Simulation summary

We ran MS1 on ordered Mg0.5Zn0.5Se [Cm] and found that its mean electron mass is 0.18 m_e.
We ran HSE on the AlNbO4 (100) surface [I41md] (9.7 Å slab) and found that its calculated band gap is 3.4 eV.
We ran vdW-DF3-opt2 on the (001) surface of InP [P42/mnm] (14.6 Å film) and found that its ionization energy is 5.3 eV. Measurements on InP (phase not stated) find an ionisation energy of 5.69 eV (photothreshold).
We ran SCAN+rVV10 on a (010) slab of BaSi2 (thickness ≈ 8 Å) (remark: doubtful: the gap is so narrow that the bands may be crossed or inverted) and found that its calculated smallest direct gap is 0.097 eV.
When ordered Mg0.25Cd0.75O [Cmmm] is calculated with HSE, the calculated widest gap near the Fermi level is 1.336 eV and the calculated gap between filled and empty levels is 1.336 eV.
We ran PET-OMAD-S (machine-learned potential) on a neutral S vacancy (2-fold site) in Ge2TeS2 [Cc] (30-atom cell, from the pure elements) and found that its defect formation energy is 1.2 eV.
When a neutral native barium interstitial in Ba3Fe2O5Te [P4/mmm] (33-atom host supercell) is calculated with GGA-PBEsol (remark: not the ground state), the density of states within about 0.4 eV of the Fermi level is 0.370 states/eV per atom, the spin polarisation near the Fermi level is -58.57 %, the net spin moment of the cell is 21.91 μB and the largest spin moment on one atom is 3.343 μB.
When Y3InIr4O14 [R-3m] is calculated with GGA-PBEsol, the density is 8.918 g/cm³, the mean distance to the nearest neighbour is 2.030 Å, the lattice constant a is 7.176 Å, the lattice constant c is 17.22 Å, the mean distance from Y to its 8 nearest neighbours is 2.375 Å and the mean distance from In to its 8 nearest neighbours is 2.339 Å.
When the Zr2VC (11-20) surface [P63/mmc] (6.4 Å slab) is calculated with r²SCAN (remark: doubtful), the work function is 3.2 eV.
When the (100) surface of MgTaRh2 [I4/mmm] (4.2 Å film) is calculated with HISS, the density of states within about 0.2 eV of the Fermi level is 0.610 states/eV per atom.
We ran PET-OMat-S (machine-learned potential) on β-RbCrCl3 [C2/m] (remark: not the ground state) and found that its energy of formation is -1.5 eV/atom.
We ran GGA-PBEsol on a scandium-on-titanium substitution in TiMnPtAl [F-43m] (1/8 substitution) (remark: doubtful: the moment doesn't fit the electron count, so bands are partly filled on this k-mesh) and found that its net spin moment of the cell is 0.778 μB and its largest spin moment on one atom is 0.159 μB.